Calculated properties

formula	symmetry	method	remark	orientationally averaged effective hole mass (harmonic average) [m₀]
CaSnCl4	C2/m	rev-vdW-DF2	doubtful	1.104